Simulation summary

When a tetragonal BaSrTi2O6(100) [perovskite (110)]/tetragonal ZnF2(100) junction is calculated with r²SCAN+rVV10, the work of separation is 1.52 J/m^2, the shortest interfacial contact distance is 1.84 angstrom and the interfacial dipole energy is -0.902 eV.
We ran r²SCAN+rVV10 on a TaN(10-10) (P-62m)/orthorhombic ZnSiN2(120) junction, lattice match 2 (remark: this method failed a lab check: work of separation) and found that its work of separation is 4.75 J/m^2.
We ran r²SCAN+rVV10 on a zinc-blende ZnTe(110)/cubic Li2Se(110) junction and found that its work of separation is 0.853 J/m^2, its shortest interfacial contact distance is 2.51 angstrom and its interfacial dipole energy is 1.05 eV.
We ran r²SCAN+rVV10 on Im-3m W(110) on Fd-3m MgAl2O4(110) (remark: this method failed a lab check: work of separation) and found that its work of separation is 1.80 J/m^2.
When a hexagonal WC(10-11)/orthorhombic PtGe(001) junction is calculated with r²SCAN+rVV10, the work of separation is 3.08 J/m^2, the shortest interfacial contact distance is 2.08 angstrom and the work function difference (film minus the substrate) is -0.526 eV.
We ran r²SCAN+rVV10 on a trigonal MgCl2(0001)/rhombohedral MoS2(0001) junction and found that its work of separation is 0.218 J/m^2, its shortest interfacial contact distance is 3.48 angstrom and its interfacial dipole energy is -0.0389 eV.
When a hexagonal C(0001)/hexagonal ScTe(10-11) junction is calculated with r²SCAN+rVV10, the work of separation is 0.263 J/m^2, the shortest interfacial contact distance is 2.47 angstrom and the work function difference (film minus the substrate) is 0.675 eV.
We ran r²SCAN+rVV10 on a tetragonal CaMoO4(101)/tetragonal Ca4Sb2O(001) junction and found that its work of separation is 0.806 J/m^2, its shortest interfacial contact distance is 2.33 angstrom and its interfacial dipole energy is -1.75 eV.
When Fm-3m Pd(100) on P63mc GaN(10-10) is calculated with r²SCAN+rVV10 (remark: this method failed a lab check: work of separation), the work of separation is 2.71 J/m^2.
We ran r²SCAN+rVV10 on C2221 BaNb2O6(010) on I41/amd TiO2(101) and found that its work of separation is 0.890 J/m^2, its shortest interfacial contact distance is 1.92 angstrom and its interfacial dipole energy is -1.00 eV.
We ran r²SCAN+rVV10 on an α-MoB(001)/tetragonal SnF4(001) junction (remark: this method failed a lab check: work of separation) and found that its work of separation is 0.816 J/m^2.
When the HfN(110)/Fe(110) interface is calculated with r²SCAN+rVV10, the work of separation is 3.85 J/m^2, the work of adhesion (lesser of the work of separation and twice the metal surface energy) is 3.85 J/m^2, the Young's contact angle is 69.1 ° and the interface spacing is 2.14 angstrom.
We ran r²SCAN+rVV10 on a hexagonal Si3N4(10-10)/rhombohedral Sb2Te3(0001) junction and found that its work of separation is 0.758 J/m^2, its shortest interfacial contact distance is 2.08 angstrom and its interfacial dipole energy is 1.66 eV.
We ran r²SCAN+rVV10 on Pm-3m CuAu3(111) on P63/mmc MoS2(0001) (remark: this method failed a lab check: work of separation) and found that its work of separation is 0.677 J/m^2.
When P6/mmm NdGa2(0001) on F-43m AlSb(111)A, fit 4 is calculated with r²SCAN+rVV10 (remark: this method failed a lab check: work of separation), the work of separation is 2.24 J/m^2.
When the MgAl2O4(001)/Ta(110) interface is calculated with r²SCAN+rVV10 (remark: this method failed a lab check: a work of adhesion's change between two substrates), the work of separation is 0.960 J/m^2, the work of adhesion (lesser of the work of separation and twice the metal surface energy) is 0.963 J/m^2 and the Young's contact angle is 132 °.
When a trigonal HfS2(0001)/orthorhombic Y3TaO7(110) junction is calculated with r²SCAN+rVV10, the work of separation is 0.855 J/m^2, the shortest interfacial contact distance is 1.99 angstrom and the interfacial dipole energy is 0.592 eV.
When a hexagonal WSe2(0001)/cubic BeS(110) junction, lattice match 2 is calculated with r²SCAN+rVV10, the work of separation is 0.233 J/m^2, the shortest interfacial contact distance is 3.47 angstrom and the interfacial dipole energy is 0.0175 eV.
When a trigonal SnS2(0001)/hexagonal InN(11-20) junction, lattice match 3 is calculated with r²SCAN+rVV10, the work of separation is 0.363 J/m^2, the shortest interfacial contact distance is 2.82 angstrom and the interfacial dipole energy is 0.0228 eV.
When a cubic BaTe(100)/monoclinic ScTaO4(010) junction is calculated with r²SCAN+rVV10, the work of separation is 1.08 J/m^2, the shortest interfacial contact distance is 2.81 angstrom and the interfacial dipole energy is -0.245 eV.
We ran r²SCAN+rVV10 on a trigonal PtSe2(0001)/hexagonal AlN(0001)B junction, lattice match 3 (remark: this method failed a lab check: work of separation) and found that its work of separation is 0.904 J/m^2.
When a tetragonal Na2HgO2(001)/ε-GaSe(0001) junction is calculated with r²SCAN+rVV10, the work of separation is 0.261 J/m^2, the shortest interfacial contact distance is 3.04 angstrom and the interfacial dipole energy is -0.357 eV.
We ran r²SCAN+rVV10 on an orthorhombic CaMnO3(010)/cubic Si(100) junction and found that its work of separation is 3.40 J/m^2, its shortest interfacial contact distance is 1.66 angstrom and its interfacial dipole energy is 1.27 eV.
When an orthorhombic NaAlF4(010)/olivine-type Ca2GeO4(010) junction is calculated with r²SCAN+rVV10, the work of separation is 0.739 J/m^2, the shortest interfacial contact distance is 2.22 angstrom and the interfacial dipole energy is 0.500 eV.